First-principles data

aqueous [Ce(C6H4O2)(H2O)6]⁺, dodecahedral, doublet, ligand bound by 2 phenolic O; ligand, in any protonation state: catecholate by ωB97M-V/SMD//B3LYP-D4 with 12 explicit outer waters → intrinsic atomic orbital charge summed over the explicit outer waters 0.16 e
[La(H2PO4)(H2O)8]2+ in water, tricapped trigonal prismatic, singlet, ligand bound by 1 phosphoryl O, protonated at phosphoryl O ×2; ligand, in any protonation state: phosphate by ωB97M-V/SMD//B3LYP-D4 with 12 explicit outer waters → intrinsic atomic orbital charge summed over the explicit outer waters 0.46 e